First-principles data

monoclinic calcium manganese tin selenide Ca2MnSnSe4 in P2/m, no. 10, neutral O_i, 32-atom cell, from the pure elements
functional: DFT-LDA
remark: doubtful: it includes the strain energy of another functional's geometry
formation energy: -1.34 eV

trigonal ZrHf2S4Se2 in P3m1, no. 156, neutral S_i, 36-atom cell, from the pure elements
functional: HSE06+D3(BJ)
remark: doubtful: it includes the strain energy of another functional's geometry
formation energy: 0.74 eV